Q: What does r2SCAN+rVV10 give for rubidium aluminum telluride (RbAl₃Te₅) (Cm)?
A: The density is 4.33 g/cm³, the energy above competing phases is 26 meV/atom and the cohesive energy is 3.43 eV/atom.

Q: What does r2SCAN+rVV10 give for Be1 Cl1 N3 (P6̄)?
A: The density is 1.85 g/cm³, the energy above competing phases is 305 meV/atom and the cohesive energy is 4.36 eV/atom.

Q: What does DFT-r2SCAN give for O7 P1 V1 Zr1 (R3̄)?
A: The density is 2.73 g/cm³, the energy above competing phases is 3 meV/atom and the cohesive energy is 6.24 eV/atom.

Task: estimate the DFT-r2SCAN result for the Ti-Ru-Bi compound Ti₆RuBi₂ (P6̄2m).
Answer: density 7.94 g/cm³, cohesive energy 4.57 eV/atom and states at Fermi level 0.72 per eV per atom